First-principles data

Calculations on BaMoO4 (space group I41/a) (at 16 GPa) with PET-MAD-S 1.6 (machine-learned potential) yield an elastic constant C44 of 31.26 GPa, a Poisson's ratio (Hill average) of 0.427, a longitudinal speed of sound in a polycrystal of 4.993 km/s, a transverse speed of sound in a polycrystal of 1.777 km/s and an elastic Debye temperature of 249.3 K.
Measurements on SnS2 (P-3m1) at ambient pressure find a refractive index of 2.85 (in the basal plane). With r2SCAN+D3(BJ), we obtain for 4H-SnS2 (at a pressure of 8 GPa) an onset of strong absorption (10 per μm) of 2.548 eV, a reflectance at 589 nm of 29.52 %, a refractive index at 589 nm of 3.378, an extinction coefficient at 589 nm of 0.060, a refractive index at 193 nm of 2.793 and an extinction coefficient at 193 nm of 2.764.
With SevenNet-l3i5 (machine-learned potential), we obtain for CaLa3Pt2Si2 (space group P1, #1) a volume of 25.3 Å³/atom.
With r2SCAN, we obtain for NiPd3Au3Al (space group C2, #5) a density of 13.63 g/cm³ and a mean distance to the nearest neighbour of 2.671 Å.
With rVV10, we obtain for TiPt3S8 (space group C2/m) a density of 6.274 g/cm³, a mean distance to the nearest neighbour of 2.437 Å, a lattice constant a of 12.49 Å, a lattice constant b of 3.576 Å, a lattice constant c of 12.21 Å and a β of the conventional cell of 120.3 °.
When NiFe (tetrataenite, P4/mmm) is measured, the density is 8.275 g/cm³ (calculated from cell). Calculations on NiFe (space group Pm-3m, #221) with r2SCAN yield a density of 8.281 g/cm³, a mean distance to the nearest neighbour of 2.462 Å, a lattice constant a of 2.842 Å and a mean distance from the Fe site to its 8 nearest neighbours of 2.462 Å.
Calculations on Cd3Mg3TeS3Se2 (space group Cm, #8) with SevenNet-l3i5 (machine-learned potential) yield a volume of 27.6 Å³/atom.
Calculations on Fr2NaLiSe2 (space group P-4m2, #115) (+1.5% axial strain in the [100] direction) with PBEsol yield a calculated smallest direct gap of 1.881 eV.
Experimentally, SrO (Fm-3m) has a band gap of 6.0 eV. Calculations on SrO (space group Pm-3m) with HSE06 yield a calculated band gap of 4.28 eV.
Calculations on Ni5GaSe2 (space group I4/mmm, #139) (ε_biax = -3% in the (001) plane) with r2SCAN+rVV10 yield a lattice constant a of 3.443 Å, a lattice constant c of 18.86 Å, a density of 7.743 g/cm³, a mean distance to the nearest neighbour of 2.330 Å, a shortest distance from Ga to its first shell of neighbours of 2.434 Å and a longest distance from Ga to its first shell of neighbours of 2.506 Å.
With MACE-MPA-0 (machine-learned potential), we obtain for MgIr2O6 (space group P42/mnm, #136) a shear modulus (Hill average) of 65.63 GPa, a Young's modulus (Hill average) of 176.2 GPa, an elastic constant C11 of 210.6 GPa, an elastic constant C12 of 174.1 GPa, an elastic constant C13 of 142.3 GPa and an elastic constant C33 of 365.2 GPa.
Calculations on RaAgSF (space group P4/nmm, #129) (+3% axial strain in the [001] direction) with r2SCAN yield a hole mass (harmonic mean over directions) of 0.826 m_e, an energy relative to the unstrained cell of 2.322 meV/atom and a uniaxial stress, positive in tension of 1.236 GPa.
With PET-OMat-S (machine-learned potential), we obtain for BeCaO2 (space group I-42d, #122) (ε_biax = +1.5% in the (001) plane) an energy relative to the unstrained cell of 3.396 meV/atom and a mean in-plane stress, positive in tension of 3.618 GPa.
Calculations on Zn2Hg4SSe5 (space group P3m1, #156) with PET-MAD-S 1.6+D3(BJ) (machine-learned potential) yield a volume of 26.3 Å³/atom.
With vdW-DF-C09, we obtain for PdAu6Ga (space group I4/mmm, #139) a formation energy of -0.12 eV/atom.
In the lab, LaGa2 (P6/mmm) shows a = 4.33, c = 4.4 Å (C32). With r2SCAN, we obtain for LaGa2 (space group P6/mmm, #191) a lattice constant a of 4.294 Å, a lattice constant c of 4.493 Å, a density of 6.441 g/cm³, a mean distance to the nearest neighbour of 2.768 Å, a shortest distance from Ga to its first shell of neighbours of 2.479 Å and a longest distance from Ga to its first shell of neighbours of 2.479 Å.